According to r²SCAN, the (10-14) facet of dolomite-type SrSn(BO<sub>3</sub>)<sub>2</sub> has an E<sub>surf</sub> of 0.86 J/m².
At the r2SCAN+rVV10 level, Zr2TcIn [P4/mmm] shows a bulk elastic modulus of 135 GPa.
According to r2SCAN+rVV10, the (210) facet of Nb<sub>3</sub>W [Fm-3m, no. 225] has an E<sub>surf</sub> of 3.07 J/m².
At the r²SCAN level, the (11-22) facet of Mn<sub>3</sub>Fe<sub>2</sub>Si<sub>3</sub> [P6<sub>3</sub>/mcm, no. 193] shows an E<sub>surf</sub> of 1.88 J/m².
According to r2SCAN+U+rVV10, the (10-1) facet of K<sub>3</sub>Ni<sub>2</sub>O<sub>4</sub> [Cmcm, no. 63] has a VBM depth below vacuum of 2.10 eV.
According to r2SCAN+rVV10, InSbSe [Pnma, no. 62] has a G of 18 GPa and an elastic modulus (E) of 45 GPa.
At the r²SCAN level, the (10-10) facet of GaTi<sub>4</sub>N<sub>3</sub> [P6<sub>3</sub>/mmc, no. 194] shows a work function Φ of 3.36 eV.
At the r²SCAN level, the (112) facet of Lu<sub>4</sub>HfN<sub>5</sub> [I4/mmm, no. 139] shows an E<sub>surf</sub> of 1.70 J/m².
According to r²SCAN, the (201) facet of Fe<sub>5</sub>Ga<sub>3</sub>Ge<sub>2</sub> [C2/m, no. 12] has a work function Φ of 4.26 eV.
According to an independent-particle absorption spectrum (r2SCAN, shifted to HSE06's gap), defect chalcopyrite manganese selenogallate (gap: HSE06, wavelength: 589, thickness: 500) has a theoretical offset of the absorption edge above E<sub>g</sub> of 0.08 eV, a refractive index at 589 nm of 2.70 and a birefringence at 589 nm of 0.009.
At the PBEsol level, Ta2GaN [P63/mmc] shows a D<sub>calc</sub> of 13.76 g cm⁻³, a ΔE vs. competing phases of 97 meV atom⁻¹ and a total density of states (TDOS) at E<sub>F</sub> of 0.30 per eV per atom.
At the r2SCAN+rVV10 level, beryllium [P6<sub>3</sub>/mmc, no. 194] shows an E<sub>f</sub> of 0.00 eV per atom.
According to r²SCAN, Ti<sub>3</sub>Ir<sub>3</sub>Al<sub>2</sub> [P4/mmm, no. 123] (remark: the magnetic order is undecided) has a net magnetization of 0.07 μB per atom.
According to r²SCAN, FeBeB [Cmcm, no. 63] has a G of 149 GPa and an elastic modulus (E) of 353 GPa.
At the r²SCAN level, Cd<sub>3</sub>Ta<sub>2</sub>O<sub>8</sub> [C2/c, no. 15] shows a bulk elastic modulus of 93 GPa.
According to r²SCAN, Sc5Si4 [Cmce] has a D<sub>calc</sub> of 3.22 g cm⁻³, a ΔE vs. competing phases of 45 meV atom⁻¹, a cohesion energy of 5.11 eV per atom and a total density of states (TDOS) at E<sub>F</sub> of 0.41 per eV per atom.
According to HSE06, Ca<sub>3</sub>SnSi<sub>2</sub>O<sub>9</sub> [P2<sub>1</sub>/c, no. 14] has a theoretical energy gap of 5.49 eV.
At the HSE06 level, orthorhombic PbTm2S4 [Pnma] (remark: 4f levels left out) shows a theoretical minimum direct band gap of 3.21 eV and a theoretical band gap including spin-orbit coupling of 2.71 eV.
At the HSE06 level, aluminium monotelluride [P-3m1, no. 164] shows a theoretical minimum direct band gap of 2.17 eV.
At the r2SCANh level, La3SbO7 [Cmcm] shows an E<sub>f</sub> of -3.18 eV per atom.
According to r²SCAN, ordered AgIn<sub>0.5</sub>Ga<sub>0.5</sub>O<sub>2</sub> [P2/m, no. 10] has an E<sub>f</sub> of -1.30 eV per atom.
According to r²SCAN, Nb3V [Cmcm] has a V/N of 17.2 A^3/atom.
At the r2SCANh level, LiCu<sub>15</sub>Cd<sub>8</sub>Si<sub>8</sub>Se<sub>24</sub>S<sub>8</sub> [P1, no. 1] shows a theoretical energy gap of 1.65 eV.
At the r²SCAN level, the (210) facet of HfIrSi [Pnma, no. 62] shows a work function Φ of 4.45 eV.